r2SCAN+rVV10 predicts that a (11$\bar{2}$0) slab in vacuum with 10 cation layers cleaved from bulk wurtzite ZnO (space group P6_3mc) (with 1 × (O replaced by 2 F) on each face per 29 Å² cell) (remark: not checked against measurements) has a normalised mid-film polar displacement δ/δ$_{bulk}$ along the bulk displacement direction of 101 %, an absolute in-plane polar displacement of the cations with respect to the anions at mid-film of 0.629 angstrom and an abs. OOP polar displacement, cations vs. anions, film center of 0.000 angstrom.